DFT results

gaseous Nb(OH)4 (name: tetrahydroxoniobium) was studied in binary-encounter-Bethe (BEB) theory on Hartree-Fock orbitals with an ωB97M-V threshold (remark: not checked against measurements; Hartree-Fock's electronic state may differ from DFT's), where its peak total electron-impact ionization cross section equals 11.3 Å² and its electron energy at the peak of the ionization cross section equals 94 eV. Within r²SCAN + T-matrix and Boltzmann transport, Zr incorporated on the Si sublattice in 4H-CSi (polytype 4H, Si_k site, neutral charge state, directional average) (remark: this method missed its lab check; rough, as it's largely extrapolated to long waves) is found to have a lattice thermal conductivity at 300 K (1e21 defects/cm³) of 61.5 W/(m K). Within r²SCAN-D4//ωB97X-D3(BJ), gaseous In(allyl)Me (name: (allyl)(methyl)indium) (remark: not checked against measurements) is found to have a vertical ionization energy of 6.71 eV, an adiabatic ionization energy of 6.00 eV and a vertical electron affinity of 1.06 eV. Within RPBE//rev-vdW-DF2, Al(CH₃)₃Cl on the mixed aluminum/iridium-terminated IrAl (110) surface (remark: the same calculation in rev-vdW-DF2 missed its lab check) is found to have a formation energy (against Al(s), CH4(g), HCl(g) and H2(g)) of 1.32 eV. Ru incorporated on the Hf sublattice in monoclinic HfO₂ (P2₁/c) (charge -3, spin 1/2, about C1 symmetry, nucleus: O with 3 Hf at 2.05 to 2.15 Å, 3.11 Å from the atom with the most spin) was studied in hybrid DFT (HSE06) (remark: this charge is never the stable one), where its net p spin on the atom (in its PAW sphere) equals 0.012 electrons. SiH3 adsorbed on Si-terminated TaSi2(10-12) was studied in rev-vdW-DF2, where its shortest bond from adsorbate Si to surface Si equals 2.32 Å, its shortest bond from adsorbate Si to surface Ta equals 2.86 Å, its shortest bond from adsorbate H to surface Ta equals 2.00 Å and its longest Si-H bond length within the adsorbate equals 1.60 Å. Within r²SCAN+rVV10, HfO₂:Ce (Pca2₁, Ce on 18.8% of cation sites) (cell and ions relaxed to zero stress, single Hf₂₆Ce₆O₆₄ SQS cell) (remark: not checked against measurements) is found to have a mean optical permittivity of 5.16. Within ωB97M-V/C-PCM//B3LYP-D4, the aqueous cleavage of the Y-O bond of YF2(H2O)-OY(OH)2(H2O) (a cluster model of Y2O3) by HF2⁻ (3 further explicit waters, etchant at 1 mol/L, a path on which the metal first binds the new group) (remark: this method missed its lab check; the change with temperature is unreliable; rough, as its top isn't a saddle; the metal has fewer neighbors than in many solids, so may react far more easily than its film; the metal may hold too few waters; ωB97M-V's barriers on metals are below measured ones; forms with a further bridge, which can be much lower, were left out) is found to have a log10 of the Eyring rate per bond in s⁻¹ (80 °C, 1 mol/L of etchant) of 4.1.